Simulation summary

Within r2SCAN with HSE06 band edges, the PbPd/amorphous ZrO2 interface (remark: a learned potential made the glass; doubtful) is found to have a Schottky barrier height for holes of 3.71 eV.